Compound; Symmetry; Method; Result
Fe2VO5; C2/c, #15; r2SCAN+U; "mass per unit volume 4.90 g/cm3; formation energy with respect to competing phases 26 meV per atom"
Bi2MgTe4; R-3m; rev-vdW-DF2; mean atomic volume 32.5 Å³/atom
La3RhAu4Zn; Amm2, #38; DFT-r2SCAN; mean atomic volume 23.8 Å³/atom
Mn2Mo2O7F2; P2/m, #10; r2SCAN+U; magnetization M 0.00 μB/atom
Cu2UCl6; P-62m, #189; r2SCAN+rVV10; "shear modulus 20 GPa; modulus of elasticity 55 GPa"
FeCo2Ga5; P42/m; DFT-r2SCAN; formation enthalpy -0.12 eV atom⁻¹
CaHgF4; I41/amd, #141; r2SCAN+rVV10; magnetization M 0.00 μB/atom
CdClF; Pmn21, #31; DFT-r2SCAN; mean atomic volume 18.6 Å³/atom